{"formula": "ScInGa2O6", "sg": "R3", "xc": "DFT (PBE)", "lattice constant a [Å]": 5.277, "lattice constant c [Å]": 14.11, "density [g/cm³]": 5.786, "mean distance to the nearest neighbour [Å]": 2.027}
{"formula": "Sc₃AlN₄", "sg": "Cmmm, orthorhombic", "xc": "DFT (PBE)", "theoretical smallest direct gap [eV]": 0.258}